DFT results

According to hybrid DFT (HSE06), FrCsPb₂F₆ in Fm-3m (-1.6% equibiaxial strain in (111)) has a theoretical energy gap of 3.81 eV.
At the DFT (PBEsol) level, Ga4P3Sb in Amm2 (on the lattice of In4P3Sb) shows a lowest Γ-point phonon frequency excluding acoustic modes (imaginary reported as negative) of 62.83 cm-1.
According to hybrid DFT (HSE06), ZrGeO₄ in I4₁/amd (+1% equibiaxial strain in (001)) has a theoretical minimum direct energy gap of 6.290 eV.
According to optPBE-vdW, hexagonal ZrO in P-62m ([1-100] axis strained uniaxially by +1.6%) (remark: without LO-TO splitting) has a highest optical phonon frequency at Γ of 500 cm-1.
According to DFT (PBEsol), V2W in I4/mmm (on the lattice of Nb2W) has a bulk resistivity × MFP, basal plane of 5.624 10⁻¹⁶ Ω m² and a ρ0λ along c of 10.59 10⁻¹⁶ Ω m².
At the r2SCAN+SOC level, WNi₄ in R-3m shows a net spin moment of 0.47 Bohr magnetons per atom.
According to PET-OMAD-S (machine-learned potential), CaCu₂P₂ in P-3m1 has a K0 of 81 GPa.
At the DFT (PBEsol) level, CsRbAuSb in P2₁/m (remark: doubtful) shows an average electron effective mass of 0.49 m₀.
According to DFT (PBEsol), infinite-layer SrCuO2 in P4/mmm has a cell volume per atom of 13.0 Å³/atom.
At the BEEF-vdW level, ZrMoN in Pmn2₁ shows a formation enthalpy of -0.73 eV/atom.
At the DFT (PBEsol) level, Ag2Zn2TeO6 in C2/m (at 16 GPa) shows a lowest Γ-point phonon frequency excluding acoustic modes (imaginary reported as negative) of 24.98 cm-1.
According to DFT (r2SCAN), Pd₂B in Pnnm (-3.6% equibiaxial strain in (100)) has a N(E) within ~0.2 eV of EF of 0.250 states/eV per atom, an elastic strain energy of 18.10 meV per atom and a mean in-plane stress σ∥ (positive = tensile) of -6.626 GPa.
According to DFT (PBEsol), Ta5W in Cmmm has a cell volume per atom of 17.3 Å³/atom.
At the hybrid DFT (HSE06) level, Co2HfSi2 in I4/mmm (+2% biaxial strain in the (110) plane) shows a theoretical energy gap of 0.00 eV.
At the DFT (r2SCAN) level, MgHfN₂ in R-3m (7.5 GPa) shows a lowest Γ-point phonon frequency excluding acoustic modes (imaginary reported as negative) of 179.3 cm-1.
According to rSCAN, AgCl₃ in R-3m has a formation enthalpy of -0.32 eV/atom.